With HSE06 on r²SCAN geometries, we obtain for an O atom (bonded to 1 In, 1 Ga and 2 Zn at 1.80 to 2.34 Å) in amorphous InGaZnO4 with a low mass density of 5.24 g cm⁻³ (pristine structure from quench run 5) (remark: such values missed their lab check; a learned potential made the glass; the sign means little, as η is near 1) a ¹⁷O C_Q of 3.57 MHz.